Computed values

With rev-vdW-DF2, we obtain for TiSn<sub>2</sub>Pt<sub>2</sub>Se<sub>10</sub> (C2/m) an average DOS within approximately ±0.4 eV of the Fermi level of 0.212 states/eV per atom.